First-principles data

HfSiO4 (space group I41/amd), Ni on Hf's site, charge -2, spin 1, about C2v symmetry, nucleus: O with 1 Si at 1.61 Å, 1 Hf at 2.06 Å and 1 Ni at 2.13 Å, 2.13 Å from the atom with the most spin, mean of 2 alike
functional: HSE06 hybrid DFT
isotropic ¹⁷O hyperfine coupling a: -16.3 MHz
axial ¹⁷O hyperfine coupling b (A∥ = a + 2b): -4.36 MHz
quadrupole coupling eQVzz/h of ¹⁷O: -3.24 MHz
field-gradient asymmetry η: 0.59
net spin on the atom (in its Voronoi cell): 0.039 electrons
net s spin on the atom (in its PAW sphere): 0.004 electrons